Calculated properties

[GFN1-xTB (tight binding)] InGa3As4 in Pm-3m: shear modulus (Hill average) = 27.26 GPa, Young's modulus (Hill average) = 73.64 GPa, Poisson's ratio (Hill average) = 0.351